Crystal	Space group	System	Method	Remark	Result
Lu9ZnGa2	Cmmm, No. 65	fixed Y9ZnGa2 cell	PBEsol+U	-	density of states within about 0.4 eV of the Fermi energy 1.076 states/eV per atom
Hf2NbGeO8	Cmmm	-	r2SCAN	doubtful: a missing or small moment may come from starting with too little spin, or none	density of states within about 0.4 eV of the Fermi energy 0.144 states/eV per atom
Ni2AuCu6Sn3	Imm2, No. 44	P = 20 GPa	r2SCAN	-	density of states within about 0.4 eV of the Fermi energy 0.346 states/eV per atom
Cd5HgO6	C2/m	+1.6% biaxial strain in the (001) plane, other dimensions held	optB88-vdW	-	density of states within about 0.4 eV of the Fermi energy 0.320 states/eV per atom; E(ε) − E(0) 6.892 meV/atom; avg. in-plane stress (+ = tension) 4.868 GPa
TaGeNi12Ga2	I4/mmm	-	LDA	-	density of states within about 0.4 eV of the Fermi energy 0.793 states/eV per atom
YCu2O4	I41/a	+3% biaxial strain in the (001) plane, other dimensions held	r2SCAN	doubtful: the average over energy may be far from the value at the Fermi level itself, and can even change the other way	density of states within about 0.4 eV of the Fermi energy 0.234 states/eV per atom
SnPbGe2	Pmn21	-	BEEF-vdW	-	density of states within about 0.4 eV of the Fermi energy 0.139 states/eV per atom
MnFe3Ni12	P4/mmm, No. 123	uniaxial [110] strain of -0.5%	HSE06	-	density of states within about 0.4 eV of the Fermi energy 0.172 states/eV per atom; DOS spin polarization near E_F 15.43 %; maximum site-projected spin moment 3.872 Bohr magnetons
Co6InGa3Al2	Cm	-	MS0	-	density of states within about 0.4 eV of the Fermi energy 0.566 states/eV per atom
Ni7Ge2Si2	P3m1, No. 156	-	LAK	-	density of states within about 0.4 eV of the Fermi energy 0.506 states/eV per atom
Nb3VS8	P-6m2, No. 187	-	r²SCAN+D3(BJ)	-	density of states within about 0.4 eV of the Fermi energy 0.386 states/eV per atom; DOS spin polarization near E_F -34.53 %; shear modulus (VRH average) 31.33 GPa; E_VRH 78.22 GPa; elastic stiffness constant C11 183.2 GPa; elastic stiffness constant C12 62.42 GPa
La4Al3	R-3	-	PBEsol	-	density of states within about 0.4 eV of the Fermi energy 0.997 states/eV per atom; shear modulus (VRH average) 17.62 GPa; E_VRH 47.35 GPa; elastic stiffness constant C11 85.19 GPa; elastic stiffness constant C12 41.64 GPa; elastic stiffness constant C13 24.73 GPa
HfZr2Ni4Ge4	Immm, No. 71	-	HISS	-	density of states within about 0.4 eV of the Fermi energy 0.275 states/eV per atom
CdMnGe	P4/nmm, No. 129	-	HSE06	-	density of states within about 0.4 eV of the Fermi energy 0.244 states/eV per atom; maximum site-projected spin moment 4.308 Bohr magnetons
Mo3MnSe8	R-3m, No. 166	fixed Cr3MnSe8 cell	rev-vdW-DF2	-	density of states within about 0.4 eV of the Fermi energy 0.634 states/eV per atom; DOS spin polarization near E_F 9.16 %; maximum site-projected spin moment 2.732 Bohr magnetons
Hf2Nb2WC5	R3m, No. 160	R3m-ordered, unlike-pair fraction 10%	OFR2	-	density of states within about 0.4 eV of the Fermi energy 0.311 states/eV per atom